crystal  case  method  remark  non-dissociative adsorption energy (negative if bound) [eV]
bare TiSi$_2$ (C54) (001)  bis(cyclopentadienyl)ruthenium adsorbed, 1.57 nm² cell  r²SCAN+rVV10  not checked against measurements; includes a rearrangement of the surface; the adsorbed molecule has a nearly broken bond; the slab has a lower form  -2.24
amorphous Si3N4 with 4.3 NH2 and 4.3 NH per nm²  (ethylcyclopentadienyl)(pyrrolyl)ruthenium adsorbed on a full inhibitor layer of acetylacetone (enol) (bound by Hacac + NH2* → C5H7O2* + NH3; 3.4 per nm²), less one molecule per cell,, 1.16 nm² cell  HSE06-D3(BJ)//r²SCAN+rVV10  not checked against measurements; one patch of a glass that a learned potential made; the slab has a lower form  -0.81